V_O with added N near the a-ZrO2/a-SiO2 interface, at a depth of 1.2 Å in amorphous ZrO2 from interface 1
functional: TASK
remark: one site in one model; the defect moves or rebonds away from this site; includes a wider rearrangement of the stack; an unsure charge correction; the same calculation in HSE06 missed its lab check
thermodynamic charge-state transition energy (+5/+4) measured from the valence band top of amorphous ZrO2: 1.45 eV
thermodynamic charge-state transition energy (+4/-1) measured from the valence band top of amorphous ZrO2: 1.80 eV

an O vacancy with added 2 F near the interface of amorphous ZrO2 on amorphous Al2O3, 0.1 Å into the amorphous Al2O3 from interface 1
functional: HISS
remark: one site in one model; a metastable level in HSE06; a nearby site is lower; a lower state of another sort isn't counted; includes a wider rearrangement of the stack; involves a charge at which the stack's own anions bond to each other; its depth differs with its charge; the same calculation in HSE06 missed its lab check
thermodynamic charge-state transition energy (+2/+1) measured from the valence band top of amorphous ZrO2: 1.39 eV